{"formula": "Cr (110)/single-layer arsenene", "xc": "r2SCAN+rVV10", "unrelaxed work of separation [J/m²]": 2.071, "spacing [Å]": 2.243, "work function of the contact [eV]": 5.097, "change of vacuum level on adding the sheet [eV]": -0.541}